Computed values

| Compound | Symmetry | Case | Functional | Remark | Result |
|---|---|---|---|---|---|
| wurtzite AlN | P63mc | Ga on Al's site next to Li on Al's site, charge 0, spin 1, about Cs symmetry, nucleus: N with 2 Al at 1.89 Å, 1 Ga at 1.93 Å and 1 Li at 2.27 Å, 3.46 Å from the atom with the most spin | DFT-HSE06 | - | a$_{iso}$(¹⁴N) 11.3 MHz; axial part b of the ¹⁴N hyperfine interaction (A∥ = a$_{iso}$ + 2b) 17.0 MHz; C$_{Q}$(¹⁴N) 4.99 MHz; nuclear quadrupole coupling asymmetry η 0.29; spin-up minus spin-down electron count in the atom's Voronoi cell 0.729 electrons; spin-up minus spin-down s occupation in the atom's PAW sphere 0.017 electrons |
| monolayer H-MoTe$_{2}$ on a polar CuBiP$_{2}$S$_{6}$ monolayer | - | √3×√3 on 1×1 cells, rotated by 30°, the polar layer strained to fit, the polar layer's dipole towards H-MoTe2, which lies on its side with the Cu | HSE06 on r2SCAN+rVV10 geometries | not checked against measurements | valence band offset (H-MoTe2's edge minus the polar layer's) 1.113 eV; valence band edge of H-MoTe2 relative to the vacuum below the polar layer -5.566 eV; conduction band offset (H-MoTe2's edge minus the polar layer's) -0.203 eV; conduction band edge of H-MoTe2 relative to the vacuum below the polar layer -4.027 eV |
| monoclinic hafnium oxide | P2$_{1}$/c | pair made of a substitutional Nb impurity at the Hf site and a substitutional Ca impurity at the Hf site, charge 0, spin 1/2, about C1 symmetry, nucleus: Ca with 7 O at 2.21 to 2.40 Å, part of the defect, 2.27 Å from the atom with the most spin | PBEsol on HSE06 geometries | this charge is never the stable one | eQV_zz/h for ⁴³Ca -1.52 MHz; spin-up minus spin-down electron count in the atom's Voronoi cell -0.001 electrons |
| the reaction Al(CH3)3* → Al(CH3)2* + CH3* on Al/Sc-terminated Al3Sc(111) precovered with 8.6 CH3 per nm² | - | 1.16 nm² cell | RPBE//rev-vdW-DF2 | the barrier may be too high, as the path starts above the reactants' lowest state; the reactant is unbound in this method, so this means little | activation barrier relative to the adsorbed reactant 2.85 eV |